DFT results

Q: What does harmonic transition-state theory on r2SCAN+rVV10//rev-vdW-DF2 give for scission of surface-bound SiCl2CH2CHCH2 into surface-bound CH2CHCH2 and SiCl2 on the Co/Si termination of CoSi2(110) (remark: the same calculation in rev-vdW-DF2 missed its lab check on barriers)?
A: The log10(k_1/s⁻¹), forward step, T = 200 °C is 1.1, the log10(k_1/s⁻¹), forward step, T = 300 °C is 3.1, the log10(k_1/s⁻¹), forward step, T = 400 °C is 4.6 and the common logarithm of the rate constant of the back reaction in s⁻¹ per site, at 300 °C and unit coverages is 6.7.

Q: What does r2SCAN on HSE06 geometries give for the C_O-F_O complex in α-Al2O3 in R-3c (charge +1, spin 1, about C1 symmetry, nucleus: O with 4 Al at 1.84 to 2.01 Å, 2.73 Å from the atom with the most spin) (remark: the ground state is unsure; in a test radical the isotropic part was over 25% off the all-electron value)?
A: The ¹⁷O A_iso is -14.1 MHz and the A_dip(¹⁷O) (A∥ = A_iso + 2A_dip) is -3.81 MHz.

Task: estimate the HSE06 hybrid DFT result for C on O's site next to In on Hf's site in monoclinic HfO2 in P21/c (charge 0, spin 1/2, on the O site with 3 Hf at a mean 2.08 Å, about C1 symmetry, nucleus: O with 3 Hf at 2.13 to 2.18 Å and 1 In at 2.42 Å, 2.87 Å from the atom with the most spin) (remark: the sign means little, as η is near 1).
Answer: C_Q(¹⁷O) -0.54 MHz and quadrupolar asymmetry parameter η_Q 0.93

Q: What does HSE06 hybrid DFT give for the point defect Hg_Ti in rutile TiO2 in P42/mnm (charge -1, spin 1/2, about Ci symmetry, nucleus: Ti with 6 O at 1.83 to 2.00 Å, 3.0 Å from the atom with the most spin, mean of 2 alike) (remark: this charge is never the stable one)?
A: The ⁴⁷Ti Fermi contact term a_iso is 1.00 MHz, the axial component of the ⁴⁷Ti hyperfine tensor, (A∥ − a_iso)/2 is -0.11 MHz, the quadrupole coupling constant eQV_zz/h for titanium-47 is 29.6 MHz, the quadrupolar asymmetry parameter η_Q is 0.72, the net spin within the atom's Voronoi cell is -0.010 electrons and the site-projected net spin of s character (PAW sphere) is -0.001 electrons.

Q: What does r2SCAN meta-GGA give for NbAl3 in I4/mmm (D022 structure, in shear on (010) along [100], other stresses relaxed)?
A: The interatomic distance of the Al-Al neighbours stretched most by the load at 17.5% strain in shear is 3.005 angstrom, the interatomic distance of the Al-Al neighbours stretched most by the load at 21% strain in shear is 3.075 angstrom, the interatomic distance of the Al-Al neighbours stretched most by the load at 24.5% strain in shear is 3.146 angstrom, the interatomic distance of the Al-Al neighbours stretched most by the load at 26.3% strain in shear is 3.184 angstrom, the interatomic distance of the Al-Al neighbours stretched most by the load at 28% strain in shear is 3.221 angstrom and the interatomic distance of the Al-Al neighbours stretched most by the load at 29.8% strain in shear is 3.260 angstrom.

Q: What does r2SCAN meta-GGA give for the Mg_Al-Si_Al complex in rhombohedral perovskite LaAlO3 (charge 0, atom: O with 1 Si at 1.75 Å, 1 Mg at 2.06 Å and 4 La at 2.53 to 2.86 Å, 1.7 Å from the defect)?
A: The net Bader charge on O in the ground state is -1.54 e and the Δq_Bader(O) relative to the pristine bulk is 0.01 e.

Q: What does r2SCAN on HSE06 geometries give for the N_O-N_O complex in sinoite (Si2N2O) (charge +1, spin 1/2, about Cs symmetry, nucleus: N with 1 N at 1.37 Å and 2 Si at 1.84 Å, part of the defect, 1.37 Å from the atom with the most spin) (remark: in a test radical the isotropic part was over 25% off the all-electron value)?
A: The isotropic hyperfine parameter A_iso of ¹⁴N is 25.7 MHz and the ¹⁴N anisotropic hyperfine constant b (A∥ = a + 2b) is 21.1 MHz.

Task: estimate the PBEsol on r2SCAN geometries result for vacancy-assisted osmium migration in Al in Fm-3m (on Al's site, paired with a vacancy of Al) (remark: the same calculation in r2SCAN missed its lab check on differences between solutes).
Answer: E_a for diffusion, equilibrium c_v 2.85 eV and activation energy of diffusion at a fixed vacancy concentration 2.16 eV

Q: What does optB86b-vdW on r2SCAN geometries give for Sn migration by the vacancy mechanism in MoP in P-6m2 (on P's site, paired with a vacancy of P, rich limits set by the pure elements or spontaneous vacancies, ignoring other compounds) (remark: the same calculation in r2SCAN missed its lab check; diffusion in real samples may be far faster)?
A: The activation energy of diffusion with equilibrium vacancies, Mo-rich is 3.81 eV and the activation energy of diffusion with equilibrium vacancies, P-rich is 5.18 eV.

Q: What does r2SCAN meta-GGA give for the recoil ejection of H from the surface of Si(111), with one H on each top Si atom, then modified (added HF: 0.9 per nm²) (kick along the outward normal to the H atom, which has 1 H-Si bond to the surface and lies 0.69 Å below the highest atom, 1.15 nm² cell at 0 K) (remark: this method missed its lab check on differences between elements' cohesive energies)?
A: The ΔE for removal of neutral H to infinity (all atoms frozen) is 3.46 eV.

Task: estimate the rev-vdW-DF2 result for O adatom on Si-terminated tetragonal WSi2(112) at an O precoverage of 12.1 nm⁻² (1.24 nm² cell) (remark: the surface itself rearranges; the layer rearranges into a higher form than its reference, and a lower one may exist; may include a further rebuilding of the surface).
Answer: Bader charge on the adsorbate (net) -1.31 e, work function change upon adsorption, ΔΦ 0.24 eV and maximum harmonic vibrational wavenumber of the adsorbate 683 cm⁻¹

Task: estimate the transition-state theory with Eckart tunneling on PW6B95-D3(BJ)//ωB97X-D3(BJ) result for the gas-phase formation of Ru(NH2)3F2 and HF from Ru(NH2)2F3 and NH3 by protonolysis (remark: the same calculation in ωB97M-V missed its lab check on rates).
Answer: log₁₀[k_∞(100 °C)/(cm³ molec⁻¹ s⁻¹)] -15.3, log₁₀[k_∞(200 °C)/(cm³ molec⁻¹ s⁻¹)] -14.9, log₁₀[k_∞(300 °C)/(cm³ molec⁻¹ s⁻¹)] -14.6 and log₁₀[k_∞(400 °C)/(cm³ molec⁻¹ s⁻¹)] -14.4

Task: estimate the DFT (PBEsol) result for the band of the symmetric C-H stretch of CH3 bonded to Si (3 modes per cell) at the reacting site after the step Ge-H* + SiMe3(NMe2) → Ge-SiMe3* + HNMe2 on (111) face of germanium with one hydrogen atom chemisorbed on each outermost atom (1.2 nm² cell) (remark: the product may have lower forms).
Answer: intensity-weighted average harmonic wavenumber 2940 cm⁻¹

Task: estimate the PBEsol ΔSCF on r2SCAN+rVV10 geometries result for a surface Zn atom (bonded to 4 O, and to O of the adsorbate; 1.1 Å below the adsorbate-free surface's top heavy atom) beside adsorbed atomic O on hydroxylated wurtzite ZnO(0001), with 5.6 bridging OH per nm² (coverage 0.92 per nm²) (remark: the slab has an unscreened polarization field; the slab's own field lowers the top's lines by roughly 0.2 eV against the substrate's; a bond of the surface opens).
Answer: binding energy offset of the zinc 2p3/2 photoemission peak from the substrate's own peak 0.18 eV

Q: What does PBEsol ΔSCF on r2SCAN+rVV10 geometries give for an O atom (in C9H21O3Ti; bonded to C and Ti, and to Ti of the surface; one of 3 alike) of the adsorbed product of the step Ti(OiPr)4 → Ti(OiPr)3* + OiPr* on clean (100) surface of TiN (coverage 0.86 per nm²) (remark: its lab check passed, but had no case like this; not fully relaxed in its magnetic state; the product may have lower forms; the hole is probably overscreened in this small cell)?
A: The O 1s core-level binding energy (CLBE, Fermi-level reference, aligned to one measured peak) is 532.35 eV.

Task: estimate the LAK on r2SCAN geometries result for an O atom (bonded to 4 In; 3.81 Å from the defect) at an O vacancy holding one H (charge -1; as H on metal; the missing O was bonded to 2 In and 1 Ga; nearest metals Ga at 1.6 Å, In at 1.9 Å, In at 2.4 Å, In at 3.1 Å and Ga at 3.1 Å) in amorphous indium gallium oxide with an atomic In:Ga ratio of 2:1 (remark: such values missed their lab check; a learned potential made the glass; metals trap two of the electrons, and in HSE06 such forms are almost never as stable as charge +1).
Answer: C_Q (e²qQ/h) of ¹⁷O 1.62 MHz